MgLaCuGa in F-43m by HSE06 hybrid DFT -> bulk modulus 59 GPa
Pt3Pd6TlCd2 in C2/m by MACE-MPA-0 (machine-learned potential) -> bulk modulus 134 GPa